First-principles data

* Sn2CdSeTe2 [P3m1], on the lattice of Sn2GeSeTe2: DFT-PBEsol bulk modulus 54 GPa
* AlAs2Ga [#123]: DFT-PBEsol bulk modulus 86 GPa
* Fe2PdRu [#123]: MACE-MPA-0 (machine-learned potential) (remark: not the ground state) bulk modulus 155 GPa
* iron (Fe) [#225]: MEAM (force field) bulk modulus 172 GPa [experiment: Fe (Im-3m): bulk modulus 165 GPa]
* Al3As2Sb [#119]: PBE+D3(BJ) bulk modulus 66 GPa
* zinc-blende CuCl [F-43m]: DFT (LDA) bulk modulus 75 GPa [experiment: bulk modulus 39.3 GPa (sphalerite)]
* ZrTaSi2 [Pmc21]: PET-MAD-S 1.6 (machine-learned potential) bulk modulus 169 GPa
* Al7Sn [#123]: DFT-PBEsol bulk modulus 69 GPa
* BInNP [#156]: DFT-PBE bulk modulus 125 GPa
* LiGaTe2 [R3m]: MACE-MPA-0 (machine-learned potential) bulk modulus 27 GPa
* Li2NbBiO6 [R3]: DFT-PBE bulk modulus 63 GPa
* NiF2 [P42/mnm], on the lattice of MnF2: DFT-PBE bulk modulus 37 GPa [experiment: unstrained NiF2 (rutile, P42/mnm): bulk modulus 120.71 GPa (300 K, adiabatic, Hill average from single-crystal elastic constants, ultrasonic pulse)]
* L12 Ag3Au [Pm-3m]: DFT-PBEsol bulk modulus 132 GPa
* CMoNbSi [#160]: PET-MAD-S 1.6 (machine-learned potential) bulk modulus 220 GPa
* Si [Ia-3]: DFT (r2SCAN) bulk modulus 92 GPa [experiment: bulk modulus 117 GPa (Si-III (bc8), pressure derivative fixed at 5, compression)]
* YLuAl2O6 [P21/c]: SevenNet-l3i5 (machine-learned potential) bulk modulus 133 GPa